DFT results

Calculations on orthorhombic InBAsP (Pmn2$_{1}$, No. 31) with PET-OMat-S (machine-learned potential) yield a bulk modulus B of 82 GPa. Calculations on trigonal ScGaAl$_{2}$O$_{6}$ (P$\bar{3}$m1, No. 164) with MACE-MPA-0 (machine-learned potential) yield a bulk modulus B of 193 GPa. Calculations on full-Heusler Co$_{2}$MnGa with r²SCAN yield a bulk modulus B of 186 GPa. With MACE-MPA-0 (machine-learned potential), we obtain for hexagonal InBi (P6$_{3}$/mmc, No. 194) (remark: doubtful: it relaxed to a cell whose proportions differ from the given one's by over 8%) a bulk modulus B of 39 GPa.